finite-field PBEsol gives those unreacted O-H bonds that were held in place (4 per cell) around the step O-H* + HfCl4 → O-HfCl3* + HCl on α-quartz SiO<sub>2</sub>(10-10), vicinal silanol density 7.6 nm⁻² (A<sub>cell</sub> = 1.3 nm²) (remark: not checked against measurements; the product may have lower forms; each bond is taken as a local mode) a combined infrared band strength of their stretches following the step, for polarisation normal to the surface of 13 km/mol.